With r2SCAN+rVV10, we obtain for adsorbed Sn cluster of size n = 5 on Pt(111) (minimum-energy surface-parallel geometry) (remark: the program warned about an electronic state) a minimum Sn–Sn distance within the cluster of 3.32 Å, a minimum distance to surface Pt atoms of 2.58 Å, a net Bader charge of the cluster of 3.47 e, a net spin magnetisation of the cluster by Hirshfeld partitioning of 0.0 Bohr magnetons and a cluster–support adhesion energy, E$_{adh}$ (gas-phase cluster fixed in the adsorbed geometry as reference, positive for binding) of 19.31 eV.

With DD-RSH-CAM, we obtain for $\mathrm{Si_{i}}$ in ordered In$_{0.5}$Al$_{0.5}$P in No. 115 (remark: a lower state may be missing; a charge may not be stable; this method missed its lab check) a (+3/+2) CTL above the VBM of 0.34 eV, a (+3/+2) CTL below the CBM of 2.04 eV, a (0/-1) CTL above the VBM of 2.14 eV, a (0/-1) CTL below the CBM of 0.23 eV, a (-1/-2) CTL above the VBM of 2.19 eV and a (-1/-2) CTL below the CBM of 0.18 eV.

Calculations on the band of the scissor of CH2 bonded to C and Zn (one mode per cell) at the reacting site after the step O-SiMe3* + ZnEt2 → O-ZnEt* + SiMe3Et (earlier: SiMe3(NMe2) binds at O-H and loses NMe2 as HNMe2) on (101)-oriented alpha-cristobalite SiO$_2$ with 4.9 Q3 Si-OH surface sites per nm² (A$_{cell}$ = 1.6 nm²) with rev-vdW-DF2 (remark: such values missed their lab check in r2SCAN+rVV10; the product may have lower forms) yield a harmonic vibrational frequency of 1418 cm⁻¹.

With PW6B95-D3(BJ)//ωB97X-D3(BJ), we obtain for the gas-phase reaction Mo(N(CH3)2)4 + SiH(NH2)3 → MoH(N(CH3)2)3 + Si(NH2)3(N(CH3)2) (second reactant: a molecular model of a hydride on nitride; surface modeled: silicon nitride) (remark: not checked against measurements) a ΔH$_{rxn}$ at 298 K of 16.4 kJ/mol.

Calculations on Br on O's site in tetragonal PbTiO3 in P4mm (on the 1b site with 1 Ti neighbours at a mean 1.76 Å, with the pure elements as reservoirs) with r2SCAN with HSE06 band edges (remark: not checked against measurements) yield a defect formation energy with E$_F$ halfway between the VBM and CBM of 3.13 eV and a q minimizing the formation energy E$_f$(q) at E$_F$ = E$_g$/2 above the VBM of 1 e.

With r2SCAN+rVV10, we obtain for Y-doped rutile TiO$_2$ with 2 Y replacing Ti and 1 O vacancy per 8 formula units ((101) epilayer commensurately strained on SnO$_2$, most stable atomic arrangement identified, sp. gr. P1) (remark: not checked against measurements; the film keeps a shear from its dopants' order) an in-plane lattice-mismatch strain via basal parameter a (negative if compressive) of 0.20 % and an in-plane epitaxial strain applied through c (positive for tension) of 2.05 %.

Calculations on Ge on Si's site next to Pt on Si's site in diamond cubic Si in Fd-3m (net spin 1 μB at charge +1 and 0 μB at charge 0) with HSE06 hybrid DFT (remark: the spin is unsure; the pair isn't bound at some charges; such energies were too low in their lab check) yield a photon energy of vertical emission on electron capture at charge +1, if radiative of 0.58 eV, a vertical optical transition energy for electron ionization at q = 0 of 0.92 eV, a vertical PL energy, valence band hole captured by the defect at q = 0 of 0.22 eV and a vertical absorption energy for exciting a valence band electron to the defect at charge +1 of 0.55 eV.

With PBEsol on HSE06 geometries, we obtain for $\mathrm{Ga_{Al}}$-$\mathrm{N_{O}}$ in theta-aluminum oxide (charge 0, spin 1/2, on the Al site with 4 O at a mean 1.77 Å and the O site with 3 Al at a mean 1.79 Å, about C1 symmetry, nucleus: Ga with 3 O at 1.82 to 1.86 Å and 1 N at 1.85 Å, part of the defect, 1.85 Å from the atom with the most spin) (remark: the isotropic part lacks core polarization) an isotropic hyperfine parameter a(⁶⁹Ga) of -121 MHz and an axial hyperfine coupling constant b of ⁶⁹Ga (with A∥ = a + 2b) of 3.41 MHz.

Calculations on an O atom (of a hydroxyl; neighbours Zn at 1.97 Å (which has 4 O), Zn at 2.02 Å (4 O), Zn at 2.14 Å (4 O); H at 0.969 Å; 0.97 Å from the defect) at interstitial H (charge -1; as a hydroxyl; nearest metals Zn at 2.5 Å, Zn at 2.6 Å, Zn at 2.7 Å, Zn at 2.8 Å and Zn at 2.9 Å) in non-crystalline In-Zn oxide of metal composition In:Zn = 1:2 with r2SCAN ΔSCF (remark: a learned potential made the glass; it may ionize in a larger cell; metals trap two of the electrons, and in HSE06 such forms are almost never as stable as charge +1; includes a lasting rearrangement of the glass; without the cell's charged background, about 0.2 eV higher per unit of positive charge) yield a ΔBE(O 1s) relative to the O mean in the defect-free film of 1.72 eV.

Calculations on an In atom (bonded to 6 O at 2.11 to 2.38 Å) (the lower in coupling of 2 such) in amorphous multicomponent oxide with In, Ga and Zn cations in a mole ratio of 1:2:1 (defect-free quenched configuration #7) with LAK on r2SCAN geometries (remark: such values missed their lab check, which had only other elements; a learned potential made the glass) yield a nuclear quadrupole interaction constant C_Q(¹¹⁵In) of 138 MHz.

Calculations on $\mathrm{N_{O}}$-$\mathrm{Zn_{Ga}}$ in beta-gallium(III) oxide (charge +3, at a 4-fold site of Ga and a 3-fold site of O, C1 but nearly Cs symmetry, local vibrational mode: the highest of 2) with r2SCAN meta-GGA (remark: its lab check passed, but had no case like this) yield a harmonic frequency of 1021 cm⁻¹ and a localised-mode wavenumber in the harmonic approximation for ¹⁵N rather than ¹⁴N on the defect's N site of 1001 cm⁻¹.

With HSE06 on r2SCAN+rVV10 geometries, we obtain for a bilayer of PtSSe (S-Pt-Se from the bottom) in AbC AbC stacking (stacking listed bottom to top, anions in uppercase) (remark: not checked against measurements) an E$_{VBM}$ relative to the top-surface vacuum level, at k = Γ + 0.23(K − Γ) of -5.235 eV, a layer-resolved VBM weight (layer 1, numbered bottom to top) of 56 %, a layer-resolved VBM weight (layer 2, numbered bottom to top) of 44 %, a conduction band edge at a fraction 0.50 of the Γ→M path, referenced to the vacuum level above the slab of -3.941 eV, a proportion of the conduction-band-edge state localised in layer 1 from the bottom of 22 % and a proportion of the conduction-band-edge state localised in layer 2 from the bottom of 78 %.

With ωB97X-D3(BJ), we obtain for the reactant complex of the gas-phase abstraction Pt(acac)2 + NH2 → Pt(CH3C(O)CHC(CH2)O)(acac) + NH3 (doublet; acac: acetylacetonate) a length of the C–H bond that is cleaved in the reaction of 1.10 Å, a MBO(C–H) for the bond broken during the reaction of 0.95, a distance between the N and H atoms that become bonded in the reaction of 2.94 Å and a MBO of the N–H bond that forms in the reaction of 0.00.

With LAK on r2SCAN geometries, we obtain for an In atom (bonded to 5 O; 3.69 Å from the defect) at an O vacancy (charge 0; the missing O was bonded to 4 In; nearest metals In at 1.5 Å, In at 2.2 Å, In at 2.2 Å, In at 2.5 Å and In at 3.7 Å) in non-crystalline In-Ga oxide of metal composition In:Ga = 3:1 (remark: such values missed their lab check, which had only other elements; a learned potential made the glass; the sign means little, as η is near 1) a nuclear quadrupole interaction constant C_Q(¹¹⁵In) of 272 MHz.

With BEEF-vdW on rescaled rev-vdW-DF2 geometries, we obtain for In in place of one N atom 4.8 Å below the N-terminated ε-TaN(10-11) surface (remark: the same calculation in rev-vdW-DF2 missed its lab check on pure metals; metastable, as a structure with a displaced host atom lies over 1 eV lower) an In-for-N substitution energy relative to gas-phase InH$_3$ less 3/2 H$_2$ (In source) and gas-phase NH$_3$ less 3/2 H$_2$ (N sink) of 8.65 eV.

Calculations on Hf on In's site next to interstitial O in bixbyite In2O3 in Ia-3 (charge -1, C1 symmetry, local vibrational mode: the highest of 5) with PBEsol at r2SCAN's lattice (remark: its lab check passed, but had no case like this) yield a harmonic vibrational frequency (80-site supercell, single k-point) of 737 cm⁻¹.

With r2SCAN+rVV10, we obtain for the etch step *Al + *OH + HF(g) + HF(g) → *Al-F + HF(g) + H2O(g) (HF turning OH into H2O, with a second HF as the proton's relay) on slab of AlN(10$\bar{1}$0) with one OH adsorbed at each top-layer Al site and one H at each top-layer N site (0.93 nm² slab model) (remark: the surface is metastable, as it has a lower form) a zero-point energy term ΔZPE in the reaction barrier from the adsorbed state of 0.00 eV, a ZPE(TS) − ZPE(separated reactants) of 0.16 eV, an E$_{coads}$(with ZPE) − E$_{coads}$(without ZPE) for both molecules before reaction of 0.16 eV and a ZPE(separated products) − ZPE(separated reactants) of 0.01 eV.

With r2SCAN+rVV10, we obtain for a Si dangling bond (backed by three Si, a centre of the Pb family) near the interface of (001) silicon with a SiO$_2$ overlayer (0.9 Å into the Si from interface 1, total charge 0, reaction: Si-H + HF → Si-F + H2) (remark: one path at one site in one model; not checked against measurements) an activation energy of the forward reaction of 1.42 eV, a reverse activation energy of 2.23 eV and a ΔE$_{rxn}$ of -0.82 eV.

With r2SCAN+rVV10, we obtain for layered hexagonal (held flat) Al0.75Sc0.25N with Si on 6.25% of the cation sites and compensating vacancies on 2.08% of the cation sites (clamped to the wurtzite phase's (0001) plane at +1% biaxial strain, one quasi-random Al32Sc12Si3N48 cell) an effective number of nearest neighbors of Al of 3.7, an average bond length of Al of 1.874 Å, an effective number of nearest neighbors of Sc of 4.5, an average bond length of Sc of 2.052 Å, an effective number of nearest neighbors of Si of 3.3 and an average bond length of Si of 1.720 Å.

With r2SCAN+rVV10//rev-vdW-DF2, we obtain for the reaction Ir(C2H4)2(acac)* → Ir(C2H4)(acac)* + C2H4* on Ir(211) precovered with 2.2 Si per nm² (1.82 nm² cell, acac: acetylacetonate) (remark: the same calculation in rev-vdW-DF2 missed its lab check on clean surfaces' barriers; only an estimate, as no saddle converged; the clean surface's value is doubtful; it binds differently on the clean surface) a change in transition-state energy from the clean surface, with both energies relative to the gas of -0.06 eV.

With HISS, we obtain for $\mathrm{In_{Hf}}$-$\mathrm{Lu_{Hf}}$ in m-hafnia (overall spin moment 1 μB when the defect charge is -1, 0 μB when it is -2, metastable arrangement when it is -1) (remark: one charge is never the lowest (negative U); the pair isn't bound at some charges; the host also self-traps holes; such values missed their lab check) a vertical absorption energy for exciting a valence band electron to the defect at charge -1 of 2.69 eV.

Calculations on an O atom (of a hydroxyl; neighbours Zn at 2.03 Å (which has 4 O), In at 2.08 Å (5 O); H at 0.973 Å; 0.97 Å from the defect) at an O vacancy holding two H (charge +2; as one H on metal and a hydroxyl; the missing O was bonded to 2 In and 1 Zn; nearest metals In at 1.8 Å, Zn at 2.5 Å, Zn at 2.7 Å, In at 2.8 Å and Zn at 3.2 Å) in amorphous In-Ga-Zn oxide (In:Ga:Zn = 2:1:2) with HSE06 ΔSCF on r2SCAN geometries (remark: a learned potential made the glass; the structure isn't a minimum in HSE06; includes a lasting rearrangement of the glass; without the cell's charged background, about 0.2 eV higher per unit of positive charge) yield a ΔBE(O 1s) relative to the O mean in the defect-free film of 1.44 eV.

With r2SCAN+rVV10 on rev-vdW-DF2 geometries, we obtain for an ordered monolayer of the thiol C11H22S (R-SH → RS* + H*, R = undec-10-enyl, H* on a surface anion) on clean ($\bar{1}$11) surface of monoclinic ZrO$_2$ (2.25 molecules/nm², 1 per cell) (remark: not checked against measurements) an average reaction energy per adsorbate (uncoated surface and gas as reference, negative = favourable) of -2.52 eV.

Calculations on monoclinic (P21/c) ZrO$_2$ where Sc occupies 6.25% of the cation sites and Cl occupies 3.12% of the anion sites (relaxed lattice parameters and positions (zero stress), one Zr$_{30}$Sc$_2$O$_{62}$Cl$_2$ SQS, no configurational averaging) with r2SCAN meta-GGA (remark: not checked against measurements) yield a shortest cell edge in the pseudocubic setting of 5.163 Å, an intermediate pseudocubic lattice constant of 5.275 Å and a longest pseudocubic lattice constant of 5.291 Å.